{"formula": "Hg2MgZn2S2Te3", "sg": "Pm", "xc": "r²SCAN", "remark": "doubtful: it includes the strain energy of another functional's geometry", "energy of mixing from Hg2Zn3S2Te3 and Hg2Mg3S2Te3 in the Cm structure [meV/atom]": -7.460}
{"formula": "CsCuO", "sg": "Cmcm", "xc": "HSE", "calculated widest gap near the Fermi level [eV]": 2.298, "calculated gap between filled and empty levels [eV]": 2.298}